Formula; Space group; Theory; Result
orthorhombic SbV5; Cmmm; r²SCAN; "interband contribution to ε2 at 3 eV 25; interband contribution to ε2 at 5 eV 8.9"
Pt8In2Bi; P4/mmm; r²SCAN; "interband contribution to ε2 at 0.5 eV 28; interband contribution to ε2 at 0.75 eV 37; interband contribution to ε2 at 1 eV 65; interband contribution to ε2 at 1.25 eV 65; interband contribution to ε2 at 1.5 eV 45; interband contribution to ε2 at 2 eV 33"
BaScSi; P4/nmm; r²SCAN; "interband contribution to ε2 at 3 eV 11; interband contribution to ε2 at 5 eV 5.9"
tetragonal Al3Au4Sr2Zn; P-4m2; r²SCAN; "interband contribution to ε2 at 3 eV 6.1; interband contribution to ε2 at 5 eV 5.8"
C14 MgCo2; P63/mmc; r²SCAN; "interband contribution to ε2 at 3 eV 8.7; interband contribution to ε2 at 5 eV 6.7"
Ag7Te2S2; C2/m; r²SCAN; "interband contribution to ε2 at 3 eV 9.5; interband contribution to ε2 at 5 eV 7.3"
cubic AlIrRhSc; F-43m; r²SCAN; "interband contribution to ε2 at 0.5 eV 68; interband contribution to ε2 at 0.75 eV 61; interband contribution to ε2 at 1 eV 48; interband contribution to ε2 at 1.25 eV 39; interband contribution to ε2 at 1.5 eV 32; interband contribution to ε2 at 2 eV 16"
Y3Al; P63/mmc; r²SCAN; "interband contribution to ε2 at 0.5 eV 52; interband contribution to ε2 at 0.75 eV 26; interband contribution to ε2 at 1 eV 26; interband contribution to ε2 at 1.25 eV 29; interband contribution to ε2 at 1.5 eV 25; interband contribution to ε2 at 2 eV 16"
Y4PtAu3; Pmm2; r²SCAN; "interband contribution to ε2 at 0.5 eV 70; interband contribution to ε2 at 0.75 eV 56; interband contribution to ε2 at 1 eV 39; interband contribution to ε2 at 1.25 eV 29; interband contribution to ε2 at 1.5 eV 19; interband contribution to ε2 at 2 eV 11"
tetragonal AgAs4Cu3La2; P-4m2; r²SCAN; "interband contribution to ε2 at 0.5 eV 23; interband contribution to ε2 at 0.75 eV 13; interband contribution to ε2 at 1 eV 14; interband contribution to ε2 at 1.25 eV 14; interband contribution to ε2 at 1.5 eV 15; interband contribution to ε2 at 2 eV 21"
orthorhombic AuLa6Zn5; Immm; r²SCAN; "interband contribution to ε2 at 3 eV 7.7; interband contribution to ε2 at 5 eV 7.3"
cubic AlAuCuSc; F-43m; r²SCAN; "interband contribution to ε2 at 0.5 eV 4.5; interband contribution to ε2 at 0.75 eV 19; interband contribution to ε2 at 1 eV 23; interband contribution to ε2 at 1.25 eV 35; interband contribution to ε2 at 1.5 eV 28; interband contribution to ε2 at 2 eV 16"
monoclinic PdPtTe4; P2/m; r2SCAN+rVV10; "interband contribution to ε2 at 3 eV 8.1; interband contribution to ε2 at 5 eV 4.8"
hexagonal BiInMg14; P-6m2; r²SCAN; "interband contribution to ε2 at 3 eV 4.6; interband contribution to ε2 at 5 eV 0.93"
cubic N4Ta3Ti; Pm-3m; r²SCAN; "interband contribution to ε2 at 3 eV 2.0; interband contribution to ε2 at 5 eV 4.0"
tetragonal Pd4Ti5V; P4/mmm; r²SCAN; "interband contribution to ε2 at 3 eV 15; interband contribution to ε2 at 5 eV 10"